DFT results

* Ca3InN3 (Cmcm), (111) surface, ending in Ca over CaN: r²SCAN filled surface states above valence top 0.17 eV, tensile surface stress averaged over directions -1.0 N/m
* layered LiRhO2 (R-3m), (10-14) surface, ending in LiRhO2 over LiRhO2: r²SCAN filled surface states above valence top 0.22 eV, empty surface states below conduction bottom 0.58 eV, tensile surface stress averaged over directions 1.8 N/m
* NdTlP2S7 (P2_1/c), (010) surface, S-terminated, with TlS beneath: r2SCAN+rVV10 (remark: 4f levels left out) filled surface states above valence top 0.25 eV, tensile surface stress averaged over directions 0.0 N/m
* SrB2S4 (R-3), (0001) surface, Sr-terminated, with 3 S beneath: r²SCAN filled surface states above valence top 0.67 eV, tensile surface stress averaged over directions -0.8 N/m